| compound | symmetry | method | result |
|---|---|---|---|
| Sc5Zn2Sb | I4/mcm | r2SCAN | interband ε$_2$ at 3 eV 8.0; interband ε$_2$ at 5 eV 7.4 |
| Ba2LaZnSe5 | Cmc21 | r2SCAN+rVV10 | Zn quadrupolar coupling magnitude 6.73 MHz; highest-frequency Zn NQR line 1.90 MHz |
| As$_2$Th | Pnma | r2SCAN | ⟨q$_{Bader}$⟩(Th) 1.96 e; ⟨q$_{Bader}$⟩(As) -0.98 e |
| C$_{10}$H$_6$N$_2$O$_4$S | P$\bar{1}$ | r2SCAN+rVV10 | ⟨q$_{Bader}$⟩(C) 0.31 e; ⟨q$_{Bader}$⟩(H) 0.19 e; ⟨q$_{Bader}$⟩(O) -0.85 e; ⟨q$_{Bader}$⟩(N) -0.48 e; ⟨q$_{Bader}$⟩(S) 0.18 e |
| Co$_9$FeO$_{20}$ | P$\bar{1}$ | r2SCAN+U+rVV10 | elastic constant C$_{45}$ -0.4 GPa; elastic constant C$_{46}$ 4.0 GPa; elastic constant C$_{56}$ -0.2 GPa |
| strontium magnesium gold silicide SrMgAuSi2 | I-4m2, no. 119 | r2SCAN | DOS at the Fermi level (SOC included) 0.23 per eV per atom |
| GeLa$_6$Se$_4$ | Cmcm | HSE06 | calculated band-gap energy 0.00 eV |
| AlCaGa | P6$_3$mc | r2SCAN | principal component of the electric field gradient at the calcium site 0.10 ×10²¹ V/m²; Ca quadrupolar asymmetry parameter η$_Q$ 0.00; Ca quadrupolar coupling magnitude 0.100 MHz; highest-frequency Ca NQR line 0.021 MHz; principal component of the electric field gradient at the gallium site 4.05 ×10²¹ V/m²; Ga quadrupolar asymmetry parameter η$_Q$ 0.00 |